According to r2SCAN+rVV10, AuAlSe2 [#84] (temperature: 600 K) has a lattice thermal conductivity κL of an individual 100 nm crystallite along the a axis of 0.61 W/(m K), a single-grain lattice thermal conductivity κl (b axis, 100 nm grain) of 0.61 W/(m K) and a single-grain lattice thermal conductivity κl (c axis, 100 nm grain) of 1.7 W/(m K).
At the r2SCAN meta-GGA level, Sr2NBr [#166] (temperature: 600 K) shows a lattice thermal conductivity κL of an individual 100 nm crystallite along the a axis of 1.8 W/(m K), a single-grain lattice thermal conductivity κl (b axis, 100 nm grain) of 1.8 W/(m K) and a single-grain lattice thermal conductivity κl (c axis, 100 nm grain) of 1.0 W/(m K).
At the r2SCAN+rVV10 level, BiAsSe [#62] (temperature: 300 K) shows a lattice thermal conductivity κL of an individual 100 nm crystallite along the a axis of 1.2 W/(m K), a single-grain lattice thermal conductivity κl (b axis, 100 nm grain) of 3.6 W/(m K) and a single-grain lattice thermal conductivity κl (c axis, 100 nm grain) of 0.73 W/(m K).
At the r2SCAN+U level, NiGa2CrO6 [C2/c] (at 600 K) shows a lattice thermal conductivity κL of an individual 100 nm crystallite along the a axis of 4.0 W/(m K), a single-grain lattice thermal conductivity κl (b axis, 100 nm grain) of 4.6 W/(m K) and a single-grain lattice thermal conductivity κl (c axis, 100 nm grain) of 7.0 W/(m K).
According to r2SCAN meta-GGA, BaNdGaO4 [#19] (temperature: 600 K) has a lattice thermal conductivity κL of an individual 100 nm crystallite along the a axis of 1.5 W/(m K), a single-grain lattice thermal conductivity κl (b axis, 100 nm grain) of 1.4 W/(m K) and a single-grain lattice thermal conductivity κl (c axis, 100 nm grain) of 1.5 W/(m K).
At the r2SCAN meta-GGA level, SrMgH4 [#36] (temperature: 300 K) shows a lattice thermal conductivity κL of an individual 100 nm crystallite along the a axis of 4.0 W/(m K), a single-grain lattice thermal conductivity κl (b axis, 100 nm grain) of 1.3 W/(m K) and a single-grain lattice thermal conductivity κl (c axis, 100 nm grain) of 1.9 W/(m K).
At the r2SCAN+U level, Ca2MnSbO6 [P-1] (at 300 K) shows a lattice thermal conductivity κL of an individual 100 nm crystallite along the a axis of 3.8 W/(m K), a single-grain lattice thermal conductivity κl (b axis, 100 nm grain) of 3.5 W/(m K) and a single-grain lattice thermal conductivity κl (c axis, 100 nm grain) of 4.5 W/(m K).
At the r2SCAN meta-GGA level, BaMg5Si3 [Cmcm] (at 600 K) shows a lattice thermal conductivity κL of an individual 100 nm crystallite along the a axis of 1.2 W/(m K), a single-grain lattice thermal conductivity κl (b axis, 100 nm grain) of 0.89 W/(m K) and a single-grain lattice thermal conductivity κl (c axis, 100 nm grain) of 0.90 W/(m K).
According to r2SCAN meta-GGA, Zr2FePdBi2 [#122] (temperature: 300 K) has a lattice thermal conductivity κL of an individual 100 nm crystallite along the a axis of 3.8 W/(m K), a single-grain lattice thermal conductivity κl (b axis, 100 nm grain) of 3.8 W/(m K) and a single-grain lattice thermal conductivity κl (c axis, 100 nm grain) of 3.7 W/(m K).
At the r2SCAN+rVV10 level, CsBaPS4 [#62] (temperature: 300 K) shows a lattice thermal conductivity κL of an individual 100 nm crystallite along the a axis of 0.41 W/(m K), a single-grain lattice thermal conductivity κl (b axis, 100 nm grain) of 0.62 W/(m K) and a single-grain lattice thermal conductivity κl (c axis, 100 nm grain) of 0.46 W/(m K).
At the r2SCAN meta-GGA level, monoclinic Cu2SiS3 (temperature: 300 K) shows a lattice thermal conductivity κL of an individual 100 nm crystallite along the a axis of 2.1 W/(m K), a single-grain lattice thermal conductivity κl (b axis, 100 nm grain) of 1.9 W/(m K) and a single-grain lattice thermal conductivity κl (c axis, 100 nm grain) of 2.1 W/(m K).
According to r2SCAN meta-GGA, La2ScTaO7 [#74] (temperature: 300 K) has a lattice thermal conductivity κL of an individual 100 nm crystallite along the a axis of 1.8 W/(m K), a single-grain lattice thermal conductivity κl (b axis, 100 nm grain) of 1.9 W/(m K) and a single-grain lattice thermal conductivity κl (c axis, 100 nm grain) of 1.4 W/(m K).